Compound & Symmetry & Functional & Energy above this phase of the most stable alternative polymorph from a structure search [meV/atom] \\
\hline
Be4Ti2O7 & Cmc21 & a search for other structures (r2SCAN, from learned potentials' guesses) & -28 \\
TiBeBO₄ & Pnma & a search for other structures (r2SCAN, from learned potentials' guesses) & -103 \\
LuTlO₂ & R-3m & a search for other structures (r2SCAN, from learned potentials' guesses) & -55 \\
inverse spinel SnMg₂O₄ & Imma & a search for other structures (r2SCAN, from learned potentials' guesses) & -10 \\
Zn₄SiAs₄ & P-43m & a search for other structures (HSE06, from learned potentials' guesses) & -151 \\
CuCaP₃ & P2₁2₁2₁ & a search for other structures (r2SCAN, from learned potentials' guesses) & 16 \\